## InSb-I, substitutional barium on the indium site (Ba<sub>In</sub>)
DD-RSH-CAM results
shortest Ba–Sb bond length, q = +1: 3.23 Å
distance of the Ba atom from the lattice site, charge +1: 1.55 Å